Calculated properties

Q: What does HSE06 give for a substitutional nitrogen impurity at the oxygen site adjacent to a substitutional nitrogen impurity at the oxygen site (N_O–N_O) in rutile germanium dioxide (charge +1, spin 1/2, about C1 symmetry, nucleus: Ge with 4 O at 1.78 to 1.91 Å and 2 N at 1.92 Å, 1.92 Å from the atom with the most spin) (remark: this charge is never the stable one)?
A: The ⁷³Ge NQCC (eQV_zz/h) is -28.6 MHz, the electric field gradient asymmetry parameter is 0.54, the Voronoi spin population of the atom is 0.002 electrons, the s-orbital spin population in the atom's PAW sphere is -0.005 electrons, the Np↑ − Np↓ in the atom's PAW sphere is -0.002 electrons and the atomic d spin population ρd (PAW sphere) is 0.006 electrons.